Calculated properties

r²SCAN+rVV10 gives the α-quartz SiO₂(0001) slab with 9.7 F per nm², in which 2.8 O per nm² had each been exchanged for 2 F (A = 1.44 nm² per surface cell) (remark: from a provisional projection) an average F–Si ICOHP of added F bonded to 1 Si of -9.18 eV and an average F–Si ICOBI of added F atoms coordinated to 1 Si of 0.68.

PBE0-D3(BJ)//ωB97X-D3(BJ) gives the gas-phase dissociative electron attachment e⁻ + Te(OH)(OtBu) → Te(OtBu)⁻ + OH (remark: not checked against measurements) a minimum energy thermochemically required for the reaction at 0 K of 0.99 eV.

r²SCAN+rVV10 gives the reaction Nb-O + NH3 → Nb-NH2 + H-O of one molecule with one Nb-O bond in amorphous Nb2O5 (at one 1.86 Å bond picked for a low product, with the attacked Nb bonded to 5 O, and the leaving O to 2 Nb at an angle of 110° to the bond) (remark: not checked against measurements; a learned potential made the glass; other bonds change too; the search is unsure in glasses with a metal; counted from a lower form of the glass) an energy of the unreacted molecule adjacent to the bond vs. the isolated molecule and guest-free glass of -0.95 eV.

r²SCAN+rVV10 gives the band of the bend of OH bonded to two Zn (mixed with the bend of OH bonded to Ga; bend of OH bonded to Al and In; the higher in wavenumber of 2 such; one mode per cell) at the reacting site before the step O-H* + O-AlCl2* → (O)2AlCl* + HCl (earlier: AlCl3 monomer binds at O-H and loses Cl as HCl) on amorphous InGaZnO₄ with 6.9 OH/nm² (A_cell = 1.2 nm²) (remark: such values missed their lab check in r2SCAN+rVV10; one small patch, and a learned potential made the glass; other bonds also changed, which the equation doesn't show) a vibrational frequency in the harmonic approximation of 871 cm^-1 and a harmonic frequency ω of the deuterated analog (D for H) of 638 cm^-1.

HISS predicts that the boron–vacancy complex (BC–VC) in cubic diamond (carbon) (total magnetic moment 1 μB for q = -2 and 0 μB for q = -3) (remark: the pair isn't bound at some charges; an unsure charge correction; such values missed their lab check) has an E_em for electron capture at q = -2 (vertical, if radiative) of 0.21 eV, an E_opt (vertical), electron photoionization to the conduction band from charge -3 of 0.62 eV, a vertical luminescence energy for valence-band hole capture, initial defect charge -3 of 5.40 eV and a Franck-Condon photoionization energy for hole release from charge -2 of 5.81 eV.

r2SCAN gives Pt on C's site in Ta2C in P-3m1 (rich limits set by the pure elements or spontaneous vacancies, ignoring other compounds) (remark: not checked against measurements) a solution energy of Pt under Ta-rich conditions, relative to bulk Pt of 4.42 eV and a solution energy of Pt under C-rich conditions, relative to bulk Pt of 6.61 eV.

PBEsol predicts that manganese on Ru sites in the RuAl(110) / Ta-terminated WC-type TaN(0001) coincidence interface (solute coverage 1 atom per 1.51 nm², 6:10 coincidence cell, 24.7° rotation, TaN strained 1.6% and -0.5%) (remark: the same calculation in r2SCAN missed its lab check; an idealized interface, with no sites tried inside the TaN; the conductor would break within itself first) has a change in Griffith work of interfacial separation per solute atom (Rice-Wang, negative if embrittling), solute on the RuAl fracture surface of -0.44 eV.

binary-encounter-Bethe (BEB) theory on G0W0 levels//ωB97X-D3(BJ) gives gaseous Ge(OAc)2 (name: bis(acetato)germanium) (remark: not checked against measurements) an electron-impact total ionization cross section (TICS) at 70 eV of 18.6 Å², an electron-impact total ionization cross section (TICS) at 100 eV of 18.6 Å², an electron-impact total ionization cross section (TICS) at 200 eV of 15.4 Å², an electron-impact total ionization cross section (TICS) at 500 eV of 9.34 Å² and an electron-impact total ionization cross section (TICS) at 1000 eV of 5.74 Å².

r²SCAN+rVV10 predicts that the etch step (*N)SiF3 + HCl(g) → *NH + SiClF3(g) (HCl breaking the last Si-N back bond; once the site has reacted with 2 HF) on OH/NH-terminated β-Si₃N₄(0001) (6.0 OH/nm², 6.0 NH/nm²) (1.50 nm² slab model) (remark: a proton is already shared or passed in the adsorbed state; other bonds change too; the reference surface relaxed to a lower form; the surface is metastable, as it has a lower form) has a zero-point energy correction to the barrier relative to the adsorbed reactant of -0.14 eV and a zero-point energy term in the adsorption energy of the pre-reaction complex of 0.14 eV.

PBE0-D3(BJ) on r²SCAN+rVV10 geometries predicts that the reaction Si-O + CH3OH → Si-OCH3 + H-O of one molecule with one Si-O bond in HfSiO₄ (amorphous) (at a representative 1.63 Å Si–O bond, attacked Si coordinated by 4 O, leaving O by 1 Si and 1 Hf, Si–O–Hf angle 137°) (remark: barely checked against measurements; a learned potential made the glass; other bonds change too; probably about 0.2 eV too low, to judge by coupled cluster on molecules; the search is unsure in glasses with a metal; the highest of 2 saddles; the attacked bond doesn't fully break; a higher saddle may lie on the way) has a reaction barrier measured from the free molecule and the empty glass of 2.02 eV.

transition-state theory with Eckart tunneling on r²SCAN-D4//ωB97X-D3(BJ) predicts that the gas-phase protonolysis Rh(hfac)(CO)₂ + HCl → RhCl(CO)₂ + Hhfac (Hhfac: hexafluoroacetylacetone (enol), hfac: hexafluoroacetylacetonate) (remark: the same calculation in ωB97M-V missed its lab check on rates) has a common logarithm of the high-pressure limiting rate coefficient in cm³ molecule⁻¹ s⁻¹ at 100 °C of -20.5, a common logarithm of the high-pressure limiting rate coefficient in cm³ molecule⁻¹ s⁻¹ at 200 °C of -18.8, a common logarithm of the high-pressure limiting rate coefficient in cm³ molecule⁻¹ s⁻¹ at 300 °C of -17.7 and a common logarithm of the high-pressure limiting rate coefficient in cm³ molecule⁻¹ s⁻¹ at 400 °C of -16.9.

r²SCAN on HSE06 geometries predicts that silver substituting for titanium (AgTi) in rutile (titanium(IV) oxide) (-2 charge state, S = 1/2, approximate C2h symmetry) has a spin population summed over all Ag atoms of 0.47 electrons, a spin population summed over all O atoms of 0.48 electrons and a spin population summed over all Ti atoms of 0.05 electrons.

HSE06-D3(BJ)//r²SCAN+rVV10 gives a neutral S atom on Si's site in clean Si(001)-2×1, with its top two layers of Ge (2.36 nm² cell) (remark: r2SCAN+rVV10 missed its lab check; its electronic state is in doubt; may include the trapping of the dopant's carrier) a ΔE(9→3) between dimer rows, negative when favorable of -0.64 eV, a segregation energy to the 3rd atomic layer from the 9th, under a dimer row (negative = energetically favored) of -1.51 eV and an E_seg, 9th → 4th layer, between dimer rows (negative if favorable) of -0.23 eV.

RPBE//rev-vdW-DF2 predicts that the reaction Ru(Me-amd)* → Ru* + Me-amd* on Ru(10-15) precovered with 13.3 O per nm² (1.35 nm² cell, Me-amd: N,N'-dimethylacetamidinate) (remark: the layer rearranges into a higher form than its reference, and a lower one may exist; the search may have missed a lower arrangement of the layer; no saddle, and the path may rise further) has an energy of the highest point on the proposed reaction path with respect to the isolated adsorbed products of 0.01 eV.

detailed balance with unit sticking on RPBE//rev-vdW-DF2 predicts that adsorbed Al(CH₃)₃ on Rh(100) (remark: the same calculation in rev-vdW-DF2 missed its lab check on binding energies) has a log10 of the rate constant for desorption in s⁻¹ at 200 °C of 11.5, a log10 of the rate constant for desorption in s⁻¹ at 300 °C of 12.8 and a log10 of the rate constant for desorption in s⁻¹ at 400 °C of 13.7.

r2SCAN predicts that an In atom (bonded to 6 O; to 5 O without the defect; 2.70 Å from the defect) at interstitial H (charge -1; as a hydroxyl; nearest metals In at 2.4 Å, In at 2.7 Å, In at 2.8 Å, In at 2.8 Å and Zn at 3.2 Å) in amorphous indium-zinc oxide (5:1 In:Zn) (remark: such values missed their lab check, which had only other elements; a learned potential made the glass; it may ionize in a larger cell; metals trap two of the electrons, and in HSE06 such forms are almost never as stable as charge +1; includes a lasting rearrangement of the glass) has a ¹¹⁵In nuclear quadrupole coupling constant (C_Q) of -223 MHz and an asymmetry parameter η of the electric field gradient tensor of 0.75.

RPBE predicts that diffusion of C along the fcc Cu Σ5 (310)[001] symmetric tilt GB (remark: the same calculation in r2SCAN missed its lab check) has a diffusion activation energy along [001], including any defect formation of 0.63 eV, a diffusion activation energy along [13̄0], including any defect formation of 0.97 eV, an activation energy difference relative to bulk diffusion, along the easiest direction of -0.42 eV and an activation energy in the easiest direction minus the bulk value, plus the segregation energy of -1.15 eV.

r²SCAN+rVV10 on r²SCAN geometries predicts that an extra Be atom in hydrogenated amorphous silicon nitride (SiN:H) with 20% H (charge +1, Fermi level at mid-gap, mean over cells' lowest sites) (remark: not checked against measurements; the glass is a bond-switching model; an electronic state is unsure; the glass settled further in some cells; the guest binds to a flaw of the glass in some cells) has a solution energy with respect to elemental bulk Be of 0.09 eV and a solution energy with a gas-phase Be atom as reference of -3.79 eV.

harmonic transition-state theory on rev-vdW-DF2 gives the reaction TiCp2* + H* → Ti(Cp)* + CpH* on Si-terminated C49-TiSi2(021) (axes a < c < b) (remark: this method missed its lab check on barriers; the saddle is only one stage's, and another may be higher; DFT didn't follow the whole path) a log10(k_rev/s⁻¹) at 300 °C, per site at unit coverages of -1.0.

rev-vdW-DF2 gives an ordered monolayer of the phosphonic acid C12H27O3P (R-PO(OH)2 → RPO3H* + ½ H2, R = dodecyl) on pristine (100) face of TiC (surface density 4.29 molecules per nm², 2 in each cell) (remark: this kind of calculation missed its lab check; such tilts were far too large) an average cant angle of the tails, measured from the surface normal of 40.5 deg.

r²SCAN-D4/SMD//B3LYP-D4 predicts that the aqueous-phase reaction between H₂O and GeF(OH)(SiH₃)₂ forming GeF(OH)₂(SiH₃) and SiH₄ (purely implicit solvation in pure water, undissociated molecules at 1 M) (remark: checked against only a few measurements) has a ΔG_rxn at 25 °C of -40.2 kJ mol⁻¹.

HISS predicts that interstitial O in amorphous In-Ga-Zn oxide (In:Ga:Zn = 2:1:2) (at a site where it rests at charge 0 as a peroxide ion, with O bonded to Zn at 1.99 Å, Zn at 2.05 Å, and O bonded to Ga at 2.10 Å, In at 2.24 Å, Zn at 2.25 Å) (remark: a learned potential made the glass; not checked against measurements, and a related check on crystals missed; a single hole may be bound too weakly; one site in one model) has an E_CBM - E(-/2-) of 2.24 eV and an E(-/2-) - E_VBM of 0.90 eV.

PBEsol with a finer k-mesh on r²SCAN+rVV10 geometries gives a shorted capacitor of wurtzite Al0.67Sc0.33N (0001) between Pt(111) electrodes (8 cation planes thick, ordered alloy with zigzag chains of the rarer cation, fcc Pt strained to fit the film, abrupt single-domain model, polarized from bottom to top, with one N vacancy in the layer of cation plane 2 from the bottom, one per 55 Å², neutral cell) (remark: not checked against measurements) an uncorrected vacancy formation energy referenced to N₂ at 0 K of 3.23 eV.

HSE06 predicts that O-deficient site (V_O) with 2 H added, close to the a-La₂O₃/a-SiO₂ interface (6.0 angstroms inside the SiO₂ (amorphous) from interface 1) (remark: one site in one model) has a total spin magnetization in charge state 0 of 0.00 μB.

r2SCAN gives an O atom (bonded to 3 In; 3.13 Å from the defect) at interstitial H (charge -1; as H on metal; nearest metals In at 1.9 Å, In at 2.0 Å, In at 2.8 Å, In at 3.3 Å and In at 3.6 Å) in a-In₂O₃ (remark: not checked against measurements; a learned potential made the glass; usually not the lowest form at this charge; without the cell's charged background, about 0.2 eV higher per unit of positive charge; with the core hole its sign may differ) a ΔE_B(O 1s, initial state) with respect to the pristine-film O average of -0.56 eV and an initial-state ΔBE(O 1s) vs. the same atom without the defect of -0.09 eV.

HSE06 on r²SCAN geometries gives carbon interstitial at the Lomer edge dislocation in germanium in Fd3̄m (Burgers vector 1/2⟨110⟩, line along ⟨110⟩, glide plane (001), core structure: 5/7 ring, one defect per 16.1 Å of line) (remark: not checked against measurements; an electronic state is unsure; the crystal between the cell's cores is strongly sheared) an equilibrium charge state q at the dislocation core for E_F = E_VBM + 12% of E_g of 0.00 e, a stable q (bulk site, E_F 12% of the way from VBM to CBM) of 1 e, a charge transition level ε(+1/0) in the bulk, relative to the VBM of 0.32 eV and a charge transition level ε(0/-1) in the bulk, relative to the VBM of 0.70 eV.

PBEsol ΔSCF on r²SCAN geometries predicts that N on O's site next to Ta on Hf's site in monoclinic HfO2 in P21/c (charge 0, on the O site with 4 Hf at 2.14 to 2.25 Å, atom: Hf with 6 O at 2.04 to 2.27 Å and 1 N at 2.17 Å, 2.2 Å from the defect) (remark: such values missed their lab check, which had only other elements; the frozen core may make Hf's shifts 10 to 20% too large) has a binding-energy shift of the Hf 4f photoemission peak from its position in the defect-free material of -0.29 eV.

HSE06 predicts that the beryllium–zirconium complex (BeAl–ZrAl) in wurtzite aluminium nitride (charge +1, spin 1/2, about C1 symmetry, nucleus: Al with 4 N at 1.87 to 1.90 Å, 1.89 Å from the atom with the most spin, the higher in isotropic coupling's size of 2 such) has a quadrupole coupling constant C_Q(²⁷Al) of 4.83 MHz, a η_Q of 0.33, an atomic spin population (Voronoi partitioning) of -0.002 electrons, a l = 0 projected spin population in the atom's PAW sphere of -0.003 electrons, a PAW-sphere p spin population of the atom of -0.005 electrons and a d contribution to the site's PAW-sphere spin magnetisation of 0.004 electrons.

r²SCAN+rVV10 gives Hf/Ag(100) (single adatom) (remark: this method missed its lab check on barriers) a lowest hopping diffusion barrier of 0.732 eV and an adatom–substrate atom exchange barrier of 0.363 eV.

LAK on r²SCAN geometries gives AlP (F-43m) with Cd replacing 3.12% of the Al atoms (7.6×10²⁰ cm⁻³) (periodically doped with neutral impurities, r2SCAN cell parameters from before doping, excluding SOC) (remark: not checked against measurements; its carriers are neither clearly free nor bound; the valence band edge is ill-defined) a shift of the lowest VBM sublevel (doped − undoped) of -0.330 eV, a spectral weight (SW) of the lowest of the levels split from the top of the valence band of 25 %, a shift of the second-lowest VBM sublevel (doped − undoped) of 0.187 eV and a Bloch spectral weight of the second level of the split VBM in order of increasing energy of 72 %.

HSE06 predicts that the yttrium–vacancy complex (YZr–VO) in ordered Hf₀.₅Zr₀.₅O₂ in Pc (O site, 1 Hf + 2 Zr neighbours at a mean 2.11 Å, net moment 1 μB at charge -2 and 0 μB at charge -3) (remark: one charge is never the lowest (negative U); the pair isn't bound at some charges) has an E(2-/3-) - E_VBM of 5.24 eV and an E_CBM - E(2-/3-) of 0.38 eV.

r2SCAN predicts that Cu substitution for Si at the Si-terminated CoSi₂(111) ∥ bcc Ta(110) CSL interface (areal solute density 1/1.22 nm⁻², commensurate 5:8 surface cells, θ = 24.7°, ε(Ta) = 0.5%, -1.5%) (remark: this method missed its lab check; an idealized interface, with no sites tried inside the Ta; the conductor would break within itself first) has a change in Griffith work of interfacial separation per solute atom (Rice-Wang, negative if embrittling), solute on the CoSi₂ fracture surface of 0.27 eV and a ΔW_sep/A, solute on the CoSi₂ fracture surface of 0.04 J/m^2.